Calculated properties

Calculations on an O atom (bonded to 2 In and 1 Ga; 3.90 Å from the defect) at an O vacancy holding one H (charge +1; as H on metal; the missing O was bonded to 2 In and 1 Ga; nearest metals Ga at 2.0 Å, In at 2.1 Å, In at 2.2 Å, In at 3.4 Å and In at 3.6 Å) in amorphous ternary oxide containing indium and gallium in a mole ratio of 2 to 1 with DFT (r2SCAN) (remark: not checked against measurements; a learned potential made the glass; includes a lasting rearrangement of the glass; without the cell's charged background, about 0.2 eV higher per unit of positive charge; with the core hole its sign may differ) yield an O 1s binding energy shift in the initial-state approximation, relative to the O mean in the pristine film of 0.23 eV and an initial-state O 1s core-level binding energy shift relative to the same atom in the defect-free structure of -0.12 eV.